## anatase titanium(IV) oxide in I4_1/amd, Bi at the Ti position (BiTi), μ_tot(q = +1) = 0 μB, μ_tot(q = 0) = 1 μB
HISS results
remark: one charge is never the lowest (negative U); such values missed their lab check
ΔE_rel at q = +1, initial geometry q = 0: 1.18 eV
HR factor, q = +1, starting at the q = 0 geometry: 17
effective phonon energy at charge +1, +1/0 configuration coordinate: 63 meV
ΔE_rel at q = 0, initial geometry q = +1: 1.10 eV
HR factor, q = 0, starting at the q = +1 geometry: 17
effective phonon energy at charge 0, +1/0 configuration coordinate: 57 meV

## 4H-carborundum, vanadium at the Si position complexed with a C vacancy, in the hh configuration (C on h, Si on h), M = 1 μB (q = +2) and 2 μB (q = +1), metastable structure at q = +2
HISS results
remark: such values missed their lab check
ΔE_rel at q = +2, initial geometry q = +1: 0.37 eV
HR factor, q = +2, starting at the q = +1 geometry: 5.9
effective phonon energy at charge +2, +2/+1 configuration coordinate: 55 meV
ΔE_rel at q = +1, initial geometry q = +2: 0.39 eV
HR factor, q = +1, starting at the q = +2 geometry: 6.2
effective phonon energy at charge +1, +2/+1 configuration coordinate: 55 meV

## aluminium nitride (AlN), Ca at the Al position complexed with an interstitial H atom (Ca_Al–H_i), μ_tot(q = -1) = 1 μB, μ_tot(q = -2) = 0 μB
HISS results
remark: one charge is never the lowest (negative U); the pair isn't bound at some charges; such values missed their lab check
ΔE_rel at q = -1, initial geometry q = -2: 1.29 eV
HR factor, q = -1, starting at the q = -2 geometry: 20
effective phonon energy at charge -1, -1/-2 configuration coordinate: 59 meV
ΔE_rel at q = -2, initial geometry q = -1: 1.54 eV
HR factor, q = -2, starting at the q = -1 geometry: 21
effective phonon energy at charge -2, -1/-2 configuration coordinate: 68 meV

## elemental silicon (Si), Au substitutional complexed with a Sn substitutional (AuSi–SnSi), μ_tot(q = 0) = 1 μB, μ_tot(q = -1) = 0 μB
HSE06 results
remark: such values missed their lab check
ΔE_rel at q = 0, initial geometry q = -1: 0.14 eV
HR factor, q = 0, starting at the q = -1 geometry: 10
effective phonon energy at charge 0, 0/-1 configuration coordinate: 14 meV
ΔE_rel at q = -1, initial geometry q = 0: 0.14 eV
HR factor, q = -1, starting at the q = 0 geometry: 10
effective phonon energy at charge -1, 0/-1 configuration coordinate: 14 meV

## theta-aluminium oxide, Si at the Al position (SiAl), 4-coordinate Al site, mean Al–O bond length 1.77 Å, spin-only moments 1 μB (charge 0) and 0 μB (charge -1)
r2SCAN results
remark: one charge is never the lowest (negative U); such values missed their lab check
ΔE_rel at q = 0, initial geometry q = -1: 1.89 eV
HR factor, q = 0, starting at the q = -1 geometry: 27
effective phonon energy at charge 0, 0/-1 configuration coordinate: 65 meV
effective phonon energy at charge -1, 0/-1 configuration coordinate: 68 meV
emission FWHM at 0 K for hole capture in charge state -1: 0.90 eV